DFT results

* SrPd₂ZnGa intermetallic in I4̄m2, neutral O at an interstitial site (Oᵢ), 25-atom cell, from the pure elements: MACE-MPA-0 (machine-learned potential) formation enthalpy -2.18 eV
* AcCN₂F in P2₁/m, neutral F monovacancy (VF), 40-atom cell, from the pure elements: SevenNet-0 (machine-learned potential) formation enthalpy 3.91 eV
* Ti₃Ta₂Ge₃ (titanium tantalum germanide) in P6₃/mcm, neutral Ge monovacancy (VGe), 32-atom cell, from the pure elements: mBEEF (remark: doubtful: it includes the strain energy of another functional's geometry) formation enthalpy 3.75 eV
* GeSi₄C₂ in Cm, neutral Si monovacancy (VSi) (site 4 of 8), 42-atom cell, from the pure elements: optB88-vdW (remark: doubtful: it includes the strain energy of another functional's geometry) formation enthalpy -0.61 eV
* Hf₂Ta₃VC₆ (hafnium tantalum vanadium carbide) in P3m1, neutral C monovacancy (v_C) (site 2 of 6), 48-atom cell, from the pure elements: r2SCAN+SOC formation enthalpy 1.36 eV
* KIBr₂ in R3̄m, neutral Br monovacancy (VBr), 28-atom cell, from the pure elements: r2SCAN+D3(BJ) formation enthalpy 1.49 eV
* Ca₂Pt₃PdAl₄ intermetallic in P4̄m2, neutral Pd monovacancy (VPd), 40-atom cell, from the pure elements: AM05 (remark: doubtful: it includes the strain energy of another functional's geometry) formation enthalpy 1.30 eV
* PtSn₂S₅Se, neutral Sn monovacancy (VSn) (next to 5 S and 1 Se) in a sheet, 27-atom cell, from the pure elements: HSE formation enthalpy 4.24 eV
* Nb₅BGe₃ in P6₃/mcm, neutral Nb monovacancy (VNb) (17-fold site), 36-atom cell, from the pure elements: r2SCAN+SOC formation enthalpy 2.79 eV
* Pt₄Ni₃ intermetallic in R3, neutral Ni monovacancy (VNi), 28-atom cell, Pt-rich: PET-OMat-S (machine-learned potential) formation enthalpy 0.96 eV
* CdHg₂Zn₃Te₆ (cadmium mercury zinc telluride) in Cm, neutral Cd on the Hg site (CdHg) (site 2 of 2), 36-atom cell, from the pure elements: HSE formation enthalpy -0.64 eV
* ordered Hg₀.₆Zn₀.₄Se₀.₄Te₀.₆ in Cm, neutral Hg on the Zn site (HgZn) (next to 2 Se and 2 Te), 30-atom cell, from the pure elements: vdW-DF-cx (remark: doubtful: it includes the strain energy of another functional's geometry) formation enthalpy 0.50 eV
* Ra₂MgMoO₆ (radium magnesium molybdenum oxide) in Fm3̄m, neutral Ra monovacancy (VRa), 30-atom cell, from the pure elements: HSE (remark: doubtful: it includes the strain energy of another functional's geometry) formation enthalpy 9.44 eV
* Al₈N₇P in Cm, neutral N monovacancy (VN) (site 6 of 7), 32-atom cell, from the pure elements: r²SCAN formation enthalpy 4.55 eV
* ordered ZnS₀.₆₂₅Se₀.₃₇₅ in Pmm2, neutral Se on the S site (SeS) (site 3 of 3), 32-atom cell, from the pure elements: SevenNet-l3i5+D3(BJ) (machine-learned potential) formation enthalpy 0.42 eV
* Ca₂MnGe₂ (calcium manganese germanide) in C2/m, neutral H at an interstitial site (Hᵢ), 30-atom cell, from the pure elements: r²SCAN formation enthalpy -0.44 eV